[r²SCAN+rVV10] stannite-type Cu₂CdGeTe₄: compression modulus = 54 GPa
[r2SCAN] Ba₃Al₇Si₁₆ (P-43n): TDDFT reflectance at 58.4 nm = 2.9 %, TDDFT reflectance at 30.4 nm = 0.21 %, absorption length at 58.4 nm (TDDFT) = 32.2 nm, absorption length at 30.4 nm (TDDFT) = 177.1 nm
[r²SCAN+rVV10] LaOsGe₃ (I4mm): magnetic moment per atom = 0.00 Bohr magnetons per atom
[r²SCAN+rVV10] Al₂CO(102) surface (I-42d): E_surf = 2.37 J m-2